Simulation summary

Q: What does ωB97M(2)//PBE0-D3(BJ) give for the gas-phase reaction In(iBu)Cl2 → InHCl2 + Me2C=CH2 (remark: not checked against measurements)?
A: The reaction enthalpy ΔH_r at T = 298 K is 105.5 kJ/mol.